compound  symmetry  method  enthalpy of formation [eV per atom]
Cu3AuZn  C2/c  DFT (r2SCAN)  -0.1